DFT results

crystal & symmetry & theory & net spin moment [μB/atom] \\
\hline
Pd2TeI2 & I41/amd & r2SCAN+rVV10 & 0.00 \\